Formula, Symmetry, System, Functional, Result
CuNi2Sc3, P-3m1, "-2.4% (0001) biaxial strain, out-of-plane dimension fixed", r2SCAN, mean density of states in a window of roughly ±0.4 eV centred on E_F 0.636 states/eV per atom; E(ε) − E(0) 15.56 meV atom⁻¹; mean in-plane stress σ_∥ (positive = tensile) -6.831 GPa
TaNbSSe3, P-3m1, at 8 GPa, HISS, mean density of states in a window of roughly ±0.4 eV centred on E_F 0.557 states/eV per atom
NbTiO4, C2/m, -, PBEsol, mean density of states in a window of roughly ±0.4 eV centred on E_F 0.528 states/eV per atom
Cu2LiF4, Fd-3m, with the lattice vectors of LiAg2F4, WC, mean density of states in a window of roughly ±0.4 eV centred on E_F 0.787 states/eV per atom; electron spin polarization in an energy window around E_F -88.56 %; highest spin magnetic moment among all atomic sites 0.426 μB
Fe2CoPd9, P4/mmm, -, r2SCAN, mean density of states in a window of roughly ±0.4 eV centred on E_F 0.698 states/eV per atom; electron spin polarization in an energy window around E_F -49.47 %; highest spin magnetic moment among all atomic sites 3.638 μB
GaZn8Ti10Ge, I4/mmm, -, HSE06, mean density of states in a window of roughly ±0.4 eV centred on E_F 0.669 states/eV per atom
W5Si3, I4/mcm, +1.6% (110) biaxial strain, PBEsol, mean density of states in a window of roughly ±0.4 eV centred on E_F 0.598 states/eV per atom; E(ε) − E(0) 11.37 meV atom⁻¹; mean in-plane stress σ_∥ (positive = tensile) 7.556 GPa
Nb3WS7Te, Pm, -, r2SCAN+rVV10, mean density of states in a window of roughly ±0.4 eV centred on E_F 0.541 states/eV per atom
ordered Hf0.5Ti0.5Cr2, Pmma, -1.5% [100] uniaxial strain, vdW-DF3-opt2, mean density of states in a window of roughly ±0.4 eV centred on E_F 0.728 states/eV per atom
Ga6Zn6Mn, C2/m, -, PBEsol+SOC, mean density of states in a window of roughly ±0.4 eV centred on E_F 0.430 states/eV per atom; highest spin magnetic moment among all atomic sites 2.604 μB; maximum on-site orbital magnetic moment (absolute value) 0.019 μB
In7PN4Sb2, R3m, -, HSE06, mean density of states in a window of roughly ±0.4 eV centred on E_F 0.214 states/eV per atom
Ni8B3C, P422, -1.2% (110) biaxial strain, HSE06, mean density of states in a window of roughly ±0.4 eV centred on E_F 0.360 states/eV per atom; E(ε) − E(0) 3.371 meV atom⁻¹; mean in-plane stress σ_∥ (positive = tensile) -5.394 GPa
NiCr5S8, P2/m, -, PBEsol, mean density of states in a window of roughly ±0.4 eV centred on E_F 0.490 states/eV per atom; electron spin polarization in an energy window around E_F 42.78 %; highest spin magnetic moment among all atomic sites 2.761 μB
La6GeTe3S2, C2/m, -, r2SCAN, mean density of states in a window of roughly ±0.4 eV centred on E_F 0.460 states/eV per atom
TiSn2NbSe8, P3m1, on the lattice of TiSn2NbS8, rVV10, mean density of states in a window of roughly ±0.4 eV centred on E_F 0.354 states/eV per atom; arithmetic mean of the Voigt and Reuss shear moduli 33.46 GPa; Young's modulus (Voigt–Reuss–Hill average) 87.75 GPa; c11 152.0 GPa; c12 52.84 GPa; c13 47.99 GPa
LaTeO, Cmce, +1% (001) biaxial strain, r2SCAN, mean density of states in a window of roughly ±0.4 eV centred on E_F 0.181 states/eV per atom; E(ε) − E(0) 1.754 meV atom⁻¹; mean in-plane stress σ_∥ (positive = tensile) 1.236 GPa
MoTiGe, Pnma, +1% [010] uniaxial strain, PBEsol, mean density of states in a window of roughly ±0.4 eV centred on E_F 0.547 states/eV per atom; E(ε) − E(0) 0.716 meV atom⁻¹; uniaxial tensile stress (negative in compression) 1.572 GPa
ordered Al4.5Ga1.5N, P-3m1, -, HSE06, mean density of states in a window of roughly ±0.4 eV centred on E_F 0.284 states/eV per atom
Fe6ScGe4, R-3m, moments aligned in the same direction, HSE06, mean density of states in a window of roughly ±0.4 eV centred on E_F 0.281 states/eV per atom; electron spin polarization in an energy window around E_F -8.98 %; highest spin magnetic moment among all atomic sites 2.906 μB
SnCdCu2S4, Ama2, -, PBEsol, mean density of states in a window of roughly ±0.4 eV centred on E_F 0.322 states/eV per atom; relative energy vs. I-42m ordering 76.62 meV atom⁻¹
ordered Ir2Si0.5Ge0.5, Pmn21, -, r2SCAN+rVV10, mean density of states in a window of roughly ±0.4 eV centred on E_F 0.473 states/eV per atom
AuSn2, Pbca, -, r2SCAN, mean density of states in a window of roughly ±0.4 eV centred on E_F 0.334 states/eV per atom
ScY3S4, Pm-3m, -, r2SCAN, mean density of states in a window of roughly ±0.4 eV centred on E_F 0.467 states/eV per atom
Co8BC3, C2/m, spin polarization neglected, HSE12, mean density of states in a window of roughly ±0.4 eV centred on E_F 0.418 states/eV per atom
SnFe3Se2, P63/mmc, with the lattice vectors of Fe3SnTe2, r2SCAN+rVV10, mean density of states in a window of roughly ±0.4 eV centred on E_F 0.615 states/eV per atom; electron spin polarization in an energy window around E_F -64.27 %; highest spin magnetic moment among all atomic sites 3.065 μB; orbital part of the moment on the most strongly magnetic element 0.084 μB
W4ZrSe10, P-3m1, -, HSE06, mean density of states in a window of roughly ±0.4 eV centred on E_F 0.310 states/eV per atom
MoW3Rh8, P-1, -, r2SCAN, mean density of states in a window of roughly ±0.4 eV centred on E_F 0.712 states/eV per atom; relative energy vs. Cm ordering 0.070 meV atom⁻¹
ReTa3S6Se2, Imm2, "+3% (010) biaxial strain, out-of-plane dimension fixed", rVV10, mean density of states in a window of roughly ±0.4 eV centred on E_F 0.418 states/eV per atom; E(ε) − E(0) 25.32 meV atom⁻¹; mean in-plane stress σ_∥ (positive = tensile) 6.285 GPa
HfTaSe3Te, Pm, -, r2SCAN+rVV10, mean density of states in a window of roughly ±0.4 eV centred on E_F 0.420 states/eV per atom
Au4ScAs2, P42/mnm, -, LAK, mean density of states in a window of roughly ±0.4 eV centred on E_F 0.337 states/eV per atom
Ga8N4P2SbAs, Cm, -, vdW-DF-cx, mean density of states in a window of roughly ±0.4 eV centred on E_F 0.114 states/eV per atom
Ru3Co2Sc6, Immm, -, PBEsol, mean density of states in a window of roughly ±0.4 eV centred on E_F 0.703 states/eV per atom; arithmetic mean of the Voigt and Reuss shear moduli 44.74 GPa; Young's modulus (Voigt–Reuss–Hill average) 119.8 GPa; ν_VRH 0.339; longitudinal sound speed in the polycrystalline material 5.419 km/s; aggregate shear-wave velocity V_S 2.675 km/s